Calculated properties

| Crystal | System | Theory | Remark | Result |
|---|---|---|---|---|
| otherwise unpassivated Ge(001)-(2×1) | reaction NH2* → NH* + H* (decomposition of an adsorbed fragment; the group's H moves to a surface Ge atom that is three or more bonds from its site, and its N atom bonds to a surface Ge atom that is bonded to its site) at the two atoms of one dimer (Ge-NH2 and Ge-H), surface supercell of 2.56 nm² | RPBE//r2SCAN+rVV10 | not checked against measurements | ΔrE 0.81 eV; reaction energy to the product, at the best site found 0.72 eV |
| the reaction CH2NH* → CH2* + NH* on Al/Ru-terminated RuAl(110) | - | rev-vdW-DF2 | not checked against measurements | energy of reaction with all species adsorbed separately -0.40 eV |
| HI* dissociation into H* and I* on CH2CHCH2-covered Mo(110) (CH2CHCH2 coverage 2.7 nm⁻²) | A = 1.12 nm² | optB88-vdW//rev-vdW-DF2 | not checked against measurements | energy of reaction with all species adsorbed separately -2.47 eV |
| transfer of one chlorine atom from SiH3Cl* to the surface, leaving SiH3*, on NiSi(111) (Ni/Si-terminated, 8.6 preadsorbed CO/nm²) | A = 1.16 nm² | r2SCAN+rVV10//rev-vdW-DF2 | not checked against measurements; the surface itself rearranges; the layer rearranges into a higher form than its reference, and a lower one may exist | energy of reaction with all species adsorbed separately -0.31 eV |
| the reaction CH2NH2* → CHNH2* + H* on Al-terminated Ni2Al3(10-11) | - | rev-vdW-DF2 | not checked against measurements | energy of reaction with all species adsorbed separately 0.39 eV |
| surface reaction CCHC(ads) → CHC(ads) + C(ads) on nitrogen-covered Rh(111) (6.0 N atoms/nm²) | A = 1.01 nm² | optB88-vdW//rev-vdW-DF2 | not checked against measurements; the layer has a lower arrangement that the search missed | energy of reaction with all species adsorbed separately 0.78 eV |
| BPSG (Si28B6P4O75 model, Si:B:P = 14:3:2) | reaction P=O + H2 → P(H)-OH of one molecule with one P=O bond, at one 1.46 Å bond picked for a low transition state, with the attacked P bonded to O at 1.46, O at 1.55, O at 1.57 and O at 1.57 Å, and the double bond's O to 1 P | r2SCAN on r2SCAN+rVV10 geometries | the same calculation in r2SCAN+rVV10 missed its lab check on reaction energies; the glass is a bond-switching model | energy change on reaction, starting from the free gas and the gas-free glass (negative when favoured) 1.14 eV |
| N2H4* → 2 NH2* step on Ir(211) bearing an adlayer of 9.1 NH/nm² | A = 1.09 nm² | optB88-vdW//rev-vdW-DF2 | not checked against measurements; the layer rearranges into a higher form than its reference, and a lower one may exist | energy of reaction with all species adsorbed separately -0.93 eV |
| SiH2SiH2(ads) → 2 SiH2(ads) on Mo3Si(110) (Si-terminated) with a preadsorbed O coverage of 5.9 nm⁻² | A = 1.35 nm² | RPBE//rev-vdW-DF2 | not checked against measurements; an adsorbate has partly split; the layer rearranges into a higher form than its reference, and a lower one may exist | energy of reaction with all species adsorbed separately -0.17 eV |
| CH3NCH* → CH3NC* + H* on the Si-terminated Mo5Si3(110) surface | - | r2SCAN+rVV10//rev-vdW-DF2 | not checked against measurements | energy of reaction with all species adsorbed separately 0.39 eV |
| the reaction Al(C2H5)* + H* → Al* + C2H6* on Al-terminated D023-ZrAl3(110) | - | rev-vdW-DF2 | this method puts whole depositions too far uphill | energy of reaction with all species adsorbed separately -0.05 eV |
| reaction Al(CH3)3Cl* + Cu* → Al(CH3)2Cl* + Cu(CH3)* on Al/Cu-terminated η2-CuAl(001) (axes b < c < a) | - | optB88-vdW//rev-vdW-DF2 | this method puts whole depositions too far uphill | energy of reaction with all species adsorbed separately -0.68 eV |